a (0 1 0)-oriented AlGa4BeIr6 surface [No. 4] was studied in r²SCAN, where its surface formation energy equals 1.9 J/m².
Within r²SCAN, the (021) surface of Sc2B3C [Fmmm] is found to have a surface formation energy of 2.4 J/m².
Within r²SCAN, a (10-11)-oriented Zn3Ge5Re4O6N10 surface [No. 160] (remark: may be polar) is found to have a surface formation energy of 1.8 J/m².
a (0001)-oriented Ga2SiS2 surface [No. 160] was studied in r2SCAN+D4, where its surface formation energy equals 0.1 J/m².